Computed values

reaction HCl + HfF3(NH2) → NH3 + HfF3Cl in aqueous solution, undissociated molecules at 1 mol/L in pure water, no explicit solvent
functional: r2SCAN-D4/SMD//B3LYP-D4
remark: checked against only a few measurements
ΔG_rxn at 25 °C: -89.7 kJ mol⁻¹

the aqueous reaction NH2OH + SiF2(OH)(CH2SiH3) → SiH3(CH3) + SiF2(OH)(ONH2), undissociated molecules at 1 mol/L in pure water, no explicit solvent
functional: ωB97M-V/SMD//B3LYP-D4
remark: checked against only a few measurements
ΔG_rxn at 25 °C: -69.7 kJ mol⁻¹
ΔE_rxn (electronic): -67.4 kJ mol⁻¹